Computed values

crystal; symmetry; functional; net magnetic moment [μB/atom]
Os11IrSi12; P1; r2SCAN; 0.0
HgCd3Se4; I-42m; r²SCAN+rVV10; 0.0
monoclinic Pb8S11; C2; optB86b-vdW; 0.0
cubic NaBi2SbO6; Pa-3; r²SCAN+U; 0.0
Cu3Ni2VO6; C2/m; r2SCAN; 0.3
tetragonal Ba3Ta2O7; I4/mmm; r2SCAN; 0.0
triclinic TaNbO5; P-1; r2SCAN; 0.0
La4Ti2W7O27; P321; r2SCAN; 0.0
orthorhombic Be5CO5; Pmn21; r2SCAN; 0.0
monoclinic SrCeV2O8; P21/c; r²SCAN+U; 0.0
tetragonal Ir5Al3; P4/mmm; r2SCAN; 0.0
monoclinic CuCdAuSiTe4; Pc; HSE06+D3; 0.0